{"compound": "m-HfO₂", "system": "Lu–Si defect pair (Lu_Hf–Si_Hf), charge 0, spin 1/2, about C1 symmetry, nucleus: Hf with 7 O at 2.02 to 2.32 Å, 2.11 Å from the atom with the most spin", "method": "hybrid DFT (HSE06)", "remark": "a lower, rearranged state exists; the isotropic part lacks core polarization", "¹⁷⁷Hf isotropic hyperfine parameter a_iso [MHz]": -9.57, "axial part (A∥ − A_iso)/2 of the ¹⁷⁷Hf hyperfine tensor [MHz]": 0.70}